We ran ωB97M-V//r²SCAN+rVV10 on the reaction Hf(acac)2* + F* + Hacac(g) → Hf(acac)3* + HF(g) at a top Hf atom (originally bonded to 5 F and 1 O) on amorphous HfO2 with 6.7 F per nm² (1.19 nm² cell) (remark: not checked against measurements; a state may be metastable; crowded by its periodic images; one patch of a glass that a learned potential made; the surface is metastable, as it has a lower form) and found that its reaction energy ΔE for taking up the ligand is -0.32 eV.
We ran DD-RSH-CAM on potassium at an interstitial site (K_i) in beta-Ga2O3 and found that its shortest K–O separation, defect charge +1 is 2.17 Å.
When Al–vacancy pair on the Pt sublattice in PtAl (space group P213) is calculated with RPBE (remark: not checked against measurements), the complex binding energy (Pt vacancy and Al on Pt's site, positive means attraction) is 0.09 eV.
We ran TASK on an O vacancy near the interface of SiO2 on 4H-SiC(11-20) (4.7 Å into the amorphous SiO2 from interface 2, at a site bonded to 2 Si) (remark: one site in one model; not converged with the cell's size; the same calculation in HSE06 missed its lab check) and found that its effective correlation energy U (negative for negative-U behavior), charge state +1 is -1.95 eV.
When interstitial B segregated to the B20 CoSi(001)/TiN(111) interface with Ti termination of the TiN (1.15 nm² of interface per solute atom, surface cell ratio 6:15, relative rotation 0°, residual TiN strain 1.5% / -2.4%) is calculated with r²SCAN (remark: this method missed its lab check; an idealized interface, with no sites tried inside the TiN; the host has moments that may be an artifact; the interface was relaxed in a higher electronic state; the conductor would break within itself first), the Rice-Wang strengthening energy per solute atom (positive = strengthening, negative = embrittling), solute remaining on the CoSi surface is 0.81 eV and the ΔW_sep (solute on the CoSi fracture surface) is 0.11 J m⁻².
When (111) cleavage with Ge replacing Rh atoms at the fracture plane in Rh (space group Fm-3m) (germanium sheet concentration 4.0/nm², equivalent to 1 in every 4 primitive planar cells, neutral supercell, split at an interlayer distance of 2.19 Å) is calculated with r²SCAN (remark: this method missed its lab check), the change in relaxed work of separation per Ge atom (bulk-to-surface segregation energy, negative if embrittling) is -0.81 eV and the relative change in relaxed work of separation with respect to the pure crystal is -11.5 %.
When an O vacancy with added F near the interface of HfO2 on Si(001) (0.3 Å into the amorphous HfO2 from interface 1, the upper (001) face of Si against HfO2) is calculated with HSE06 (remark: one site in one model; the defect moves or rebonds away from this site; a nearby site is lower; not checked against measurements), the binding energy (positive if bound) relative to interstitial F 6.0 Å into the amorphous HfO2 (Fermi level at the VBM of Si) is 2.17 eV, the binding energy (positive if bound) relative to interstitial F 6.0 Å into the amorphous HfO2 (Fermi level at mid-gap of Si) is 1.05 eV and the binding energy (positive if bound) relative to interstitial F 6.0 Å into the amorphous HfO2 (Fermi level at the CBM of Si) is -0.08 eV.
When Br_i diffusion in TiSi2 (space group Fddd) (in its stable configuration Br displaces one Si atom and occupies its site, shortest axis a, longest axis c, slowest diffusion, along [010]) is calculated with PBEsol + harmonic transition-state theory on rescaled r²SCAN geometries and vibrations (remark: not checked against measurements; the small cell strains the saddle, raising its energy; most of the impurity would be trapped at vacancies, so a measured diffusivity would be lower), the common logarithm of the diffusion constant in m² s⁻¹ at 100 °C is -37.4, the common logarithm of the diffusion constant in m² s⁻¹ at 400 °C is -24.1, the common logarithm of the diffusion constant in m² s⁻¹ at 800 °C is -17.9, the Arrhenius activation energy Ea of diffusion at 400 °C is 2.22 eV and the base-10 logarithm of the Arrhenius prefactor for diffusion in m²/s at 400 °C is -7.4.